Calculated properties

compound; space group; functional; density of states within about 0.2 eV of the Fermi level [states/eV per atom]; mean Fermi velocity [10⁵ m/s]
TaGe; #216; LDA (VWN); 0.846; 3.769